Computed values

At the r2SCAN+rVV10 level, ScAsSe3 (space group Pnma, no. 62) shows a K0 of 25 GPa.
At the r2SCAN meta-GGA level, Ca3AgHClF3 (space group Imm2) shows a net spin moment of 0.00 μB per atom.
According to r2SCAN+rVV10, Ba(BrO3)2 (space group Pa-3, no. 205) has a net spin moment of 0.00 μB per atom.
At the G0W0@r2SCAN level, In3Te4 (space group R-3m) (start: r²SCAN) shows a G0W0 electron lifetime at 2 eV of 4.8 fs, an electron IMFP at 2 eV (G0W0) of 2.4 nm, a G0W0 quasiparticle lifetime of holes 2 eV below the Fermi level of 6.3 fs, a hole IMFP at 2 eV (G0W0) of 3.8 nm and an electron IMFP at 5 eV (G0W0) of 1.9 nm.
At the HSE06 hybrid DFT level, GeSi3C4 (space group Pmc21) shows a theoretical minimum direct band gap of 3.53 eV, a mass density of 3.99 g cm⁻³ and an energy above the lowest-energy combination of other phases of 107 meV atom⁻¹.
According to r2SCAN, from the optical spectrum, NbS4 (space group P4/mcc, no. 124) has a free-carrier plasma energy of 3.12 eV.
At the PBE0 level, double perovskite Ba2LuTaO6 shows a clamped-ion dielectric permittivity ε(∞) of 4.08, a lowest optical phonon frequency at Γ of -45 1/cm and a top of the phonon spectrum at Γ with the LO–TO correction applied of 838 1/cm.
According to r2SCAN meta-GGA, CaLaCo2H6 (space group Fm-3m, no. 225) has a mass density of 5.38 g cm⁻³, an energy above the lowest-energy combination of other phases of 90 meV atom⁻¹, a cohesive energy of 3.39 eV atom⁻¹ and a DOS(EF) of 0.32 per eV per atom.
At the DFT (PBEsol) level, GeAsTe3 (space group P21/m, no. 11) shows an intrinsic resistivity at 300 K of 89.9 μΩ·cm.
According to AMSET without the carriers' screening of phonons (r2SCAN's bands fitted to HSE06's, with spin-orbit coupling), beta-InSe (space group P63/mmc) has a relative contribution of polar optical phonons to hole scattering in the pure crystal at 600 K of 90 %, an AMSET peak σS² along the most favorable axis divided by σS² along the least favorable axis at equal p-type doping and 600 K of 4.7, a doping-optimised p-type AMSET power factor along the most favourable axis at 600 K of 16.8 μW/(cm K²), a hole conductivity σp from AMSET (10¹⁹ holes/cm³, 600 K) of 47 S/cm and a hole mobility at p = 10¹⁹ cm⁻³ and 600 K (AMSET) of 30 cm²/Vs.